Simulation summary

Task: estimate the the study of adsorption in BEEF-vdW (on RPBE's structures) result for the (100) surface of ScCu3 [Pm-3m].
Answer: spread of the adsorption energy of S over BEEF-vdW's ensemble 0.23 eV